Computed values

Within DFT (PBEsol), LaLu2AlO6 (#31) is found to have a ΔH_f of -3.27 eV atom⁻¹. NbWVSi6 (Fmm2) was studied in MACE-MPA-0 (machine-learned potential), where its ΔH_f equals -0.41 eV atom⁻¹. Within DFT-LDA, HCrO2 (#63) is found to have a ΔH_f of -1.85 eV atom⁻¹. As measured, Cr2O3(H2O) (phase not stated) has a formation enthalpy of -358 kcal/mol (298 K). Within DFT (PBE), Ga2AlP3 (#8) (Cm atomic arrangement with 39% mixed pairs) is found to have a ΔH_f of -0.49 eV atom⁻¹. Within MACE-MPA-0 (machine-learned potential), NbMoN2 (#156) is found to have a ΔH_f of -0.53 eV atom⁻¹. PtCu6Al (#166) was studied in DFT-LDA, where its ΔH_f equals -0.12 eV atom⁻¹. RuCoNiSi6 (#156) was studied in r2SCAN meta-GGA, where its ΔH_f equals -0.37 eV atom⁻¹. Hf6AlSiC4 (#187) was studied in DFT (PBEsol), where its ΔH_f equals -0.88 eV atom⁻¹. Au6InSn (#123) was studied in BLYP, where its ΔH_f equals -0.02 eV atom⁻¹. Within WC, Sc5AlN6 (#187) is found to have a ΔH_f of -2.07 eV atom⁻¹. AuNiSn2 (#162) was studied in LAK (remark: doubtful: it includes the strain energy of another functional's geometry), where its ΔH_f equals 0.07 eV atom⁻¹. Within DFT (PBE), ordered Ta0.25Nb0.75N (#65) is found to have a ΔH_f of -0.97 eV atom⁻¹. A sheet of SnI2 was studied in PET-OMAD-S (machine-learned potential), where its ΔH_f equals -0.66 eV atom⁻¹. Within RPBE, a nanosheet of NiTiO2Br2 (remark: doubtful: it includes the strain energy of another functional's geometry) is found to have a ΔH_f of -1.42 eV atom⁻¹. lithium indium telluride (#227) was studied in r2SCAN meta-GGA (remark: doubtful: it includes the strain energy of another functional's geometry), where its ΔH_f equals -0.66 eV atom⁻¹. Within DFT (PBE), IrCu (#166) is found to have a ΔH_f of 0.11 eV atom⁻¹.